Simulation summary

Within HSE06+D3, TiGeTe4 (Cmc2_1, No. 36) is found to have a magnetic moment per atom of 0.00 μB/atom.
Within r2SCAN meta-GGA, D019 MoRh3 (P63/mmc) is found to have a density of 12.00 g/cc, an energy relative to competing phases of -45 meV per atom, an E_coh per atom of 5.73 eV per atom and a density of states at the Fermi level of 0.83 per eV per atom.
Within HSE06 hybrid DFT, WTeS (P-3m1, No. 164) is found to have a calculated smallest direct gap of 1.93 eV.
Within HSE06+D3, RbPO3 (Pna21) is found to have a calculated band gap Eg of 6.98 eV.